According to hybrid DFT (HSE06), Si replacing Ga (SiGa) (site 1 of 2) in InCu3Ga4O8 (space group Pmm2, No. 25) (substitution level 1/8) has a ΔE_sub of -1.5 eV.

At the r2SCAN+D3(BJ)-ATM level, Se replacing Te (SeTe) (site 7 of 8) in NbWMo2Te8 (space group Pm, No. 6) (substitution level 1/32) (remark: doubtful: it includes the strain energy of another functional's geometry) shows a ΔE_sub of -0.4 eV.

At the r2SCAN+rVV10 level, Hf replacing Zr (HfZr) in ZrHg (space group P4/mmm, No. 123) (substitution level 1/16) shows a ΔE_sub of 0.3 eV.

At the DFT (LDA) level, Se replacing Te (SeTe) in TiSnTe4 (space group I-4, No. 82) (substitution level 1/32) (remark: doubtful: it includes the strain energy of another functional's geometry) shows a ΔE_sub of -0.5 eV.